Calculated properties

We ran r²SCAN on a neutral aluminum-site vacancy in trigonal Al₂Cu in P3̄m1 (27-atom supercell, Cu-rich conditions) (remark: doubtful) and found that its formation energy is 1.14 eV.
We ran GGA-PBEsol on Sn substituting for W (site 1 of 2) in WN in P63/mmc (1 in 16) and found that its cell length a is 2.845 Å, its unit-cell edge length c is 11.59 Å, its average distance from the dopant site to its 6 nearest neighbors is 2.259 Å and its ΔV_atom/V_atom is 1.397 %.
When trigonal Ga₄Al₂N₃P₃ in P3m1 is calculated with PET-OMat-S (machine-learned potential), the ΔEf is -0.45 eV atom⁻¹.
When the (100) surface of RuCuAl4 in P21/m (4.1 Å film) is calculated with GGA-PBEsol, the surface energy γ is 1.56 J/m2.
When monoclinic ordered SiSe₁.₅S₀.₅ in C2 is calculated with r²SCAN (remark: doubtful: it includes the strain energy of another functional's geometry), the ΔEf is -0.56 eV atom⁻¹.
When AlBNP in P3m1 is calculated with GGA-PBE, the cell length a is 3.173 Å, the unit-cell edge length c is 5.331 Å, the volumetric mass density is 2.957 g/cm³, the mean nearest-neighbour distance is 1.777 Å and the minimum atomic pair distance r_min is 1.605 Å.
We ran GGA-PBEsol on the (010) surface of ZrP2 in Pnma (7.0 Å film) and found that its work function is 4.46 eV.
We ran TPSS on tin at the titanium position in tetragonal ordered Hf₀.₅Ti₀.₅O₂ in I4₁md (1 out of 6) and found that its theoretical largest energy gap near the Fermi level is 2.473 eV and its theoretical E_LUMO − E_HOMO is 2.473 eV. Experimentally, Hf0.5Ti0.5O2 (orthorhombic, Pbcn) has an optical gap of 3.42 eV (film, as deposited, indirect allowed transition, XPS Hf:Ti 0.48:0.52, optical absorption).
When the (112̄0) rhombohedral AgInTe₂ surface in R3m (film 4.7 angstroms in thickness) is calculated with WC, the theoretical energy gap is 1.57 eV. In experiments on bulk AgInTe2 (I-42d), the band gap is 1.0 eV (approximate).
When the (110) cubic AlAs surface (film 22.3 angstroms in thickness) is calculated with PET-OMat-S (machine-learned potential), the surface energy γ is 0.71 J/m2.
We ran PET-OMat-S (machine-learned potential) on triclinic CoCuAs₄ in P1̄ (remark: without LO-TO splitting) and found that its highest phonon wavenumber at q = 0 (without LO–TO splitting) is 291 cm^-1.
We ran GGA-PBEsol on the (110) CsCl-type ScRu surface (film 9.0 angstroms in thickness) and found that its theoretical energy gap is 0.00 eV.